Calculated properties

crystal & symmetry & method & atomic volume [Å^3/atom] \\
\hline
TiGeTe & P4/nmm & r2SCAN+rVV10 & 20.8 \\
Ta$_{4}$NiC$_{4}$ & I4/m & DFT (PBEsol) & 11.7 \\
CdAl$_{2}$GeN$_{4}$ & Pmn2$_{1}$ & r2SCAN+rVV10 & 11.6 \\
SrLaC$_{4}$ & P4/mmm & r2SCAN meta-GGA & 17.8 \\